HSE run on Ba2Pb2ZrO6 [R-3] finished: computed minimum vertical gap between the valence and conduction bands = 3.56 eV, computed SOC-corrected band gap = 3.09 eV
HSE run on Cu2AlBTe4 [I-4] finished: computed minimum vertical gap between the valence and conduction bands = 2.15 eV